1. Sn3CuAu2 in #12, -1.2% biaxial strain parallel to (100): BLYP mean density of states in a window of roughly ±0.4 eV centred on EF 0.410 states/eV per atom, elastic strain energy 1.371 meV per atom, avg. in-plane stress (+ = tension) -0.866 GPa